DFT results

Compound, Symmetry, System, Method, Density of states within about 0.4 eV of the Fermi level [states/eV per atom]
tetragonal Sr2Pt3AgSn4, "P-4m2, #115", -, hybrid DFT (HSE06), 0.372
Ti6In2N, P-3m1, -, r²SCAN+D3(BJ)-ATM, 1.017
trigonal BaSrPd2Ga2, "P-3m1, #164", -, DFT (r2SCAN), 0.699
Mo3Al8, C2/m, "V substituting for Mo (11-fold site), 1 in 9", r²SCAN+SOC, 0.256
1T-PtSe2, P-3m1, "Ir substituting for Pt, 1 in 18", r²SCAN+SOC, 0.159
orthorhombic Y3Si4, "Cmcm, #63", "Si-site Ga (Ga_Si) (next to 3 Si and 6 Y), 6.25% Ga doping", DFT-PBEsol, 0.427
tetragonal TiPt12Sn3, "P4/mmm, #123", "Sn-site Ga (Ga_Sn) (site 1 of 2), substituted fraction x = 1/6", DFT (r2SCAN), 0.362
tetragonal SrCuGe, "P4/nmm, #129", "Cu-site Li (Li_Cu), substituted fraction x = 1/8", hybrid DFT (HSE06), 0.406